Simulation summary

Q: What does ωB97M-V//PBE0-D3(BJ) give for the gas-phase reaction Sc(OMe)3 + NH3 → Sc(NH2)(OMe)2 + MeOH (remark: not checked against measurements; the saddle lies below the separated products; the reactants first form a complex; the barrier from the reactants' complex may be much higher)?
A: The Gibbs energy of activation at 298 K and 1 bar (one step, from separated reactants) is 22 kJ/mol, the Gibbs energy of activation at 500 K and 1 bar (one step, from separated reactants) is 52 kJ/mol and the Gibbs energy of activation at 700 K and 1 bar (one step, from separated reactants) is 82 kJ/mol.